DFT results

Within ωB97X-D3(BJ), gaseous GaMe2(iPr-amd)⁺ (doublet, cation of: (N,N'-diisopropylacetamidinato)dimethylgallium) is found to have a Hirshfeld charge on the Ga atom of 0.50 e, a Hirshfeld charge on each methyl ligand of -0.11 e, a Hirshfeld charge on the N,N'-diisopropylacetamidinato ligand of 0.72 e, a Hirshfeld spin population on the Ga atom of 0.01, a Hirshfeld spin population on each methyl ligand of 0 and a Hirshfeld spin population on the N,N'-diisopropylacetamidinato ligand of 0.99.